{"formula": "tantalum", "sg": "Im-3m", "case": "K impurity", "xc": "RPBE on r2SCAN geometries", "remark": "the same calculation in r2SCAN missed its lab check on differences between solutes; may not be converged with the cell's size; this route is in doubt", "Q_vac (equilibrium, from the most stable site) [eV]": 2.71}
{"formula": "molybdenum", "sg": "Im-3m", "case": "Os impurity", "xc": "optB86b-vdW on r2SCAN geometries", "remark": "the same calculation in r2SCAN missed its lab check on differences between solutes", "Q_vac (equilibrium, from the most stable site) [eV]": 3.70}
{"formula": "zirconium", "sg": "P6_3/mmc", "case": "La impurity", "xc": "RPBE on r2SCAN geometries", "remark": "the same calculation in r2SCAN missed its lab check on differences between solutes", "Q_vac (equilibrium, from the most stable site) [eV]": 2.46}
{"formula": "gold", "sg": "Fm-3m", "case": "Ir impurity", "xc": "PBEsol on r2SCAN geometries", "remark": "the same calculation in r2SCAN missed its lab check on differences between solutes", "Q_vac (equilibrium, from the most stable site) [eV]": 2.37}